DFT results

Compound & Space group & Method & Result \\
\hline
Te4 Ti3 & C2/m & DFT (r2SCAN) & mean surface energy of the equilibrium shape 0.349 J/m²; share of the equilibrium shape on its main form of face 55 %; flatness of the equilibrium shape 2.32; elongation of the equilibrium shape 1.03; sphericity of the equilibrium shape 0.77; formation energy of a 5 nm particle -0.777 eV per atom \\
ThPtGa3 & I4mm & r²SCAN+rVV10 & magnetic moment 0.00 μB per atom \\
Al1 Nb6 Sb1 (211) & Pm-3 & DFT (r2SCAN) & work function 3.84 eV \\
Ru2NbGe & I4/mmm & DFT (r2SCAN) & formation energy -0.33 eV per atom \\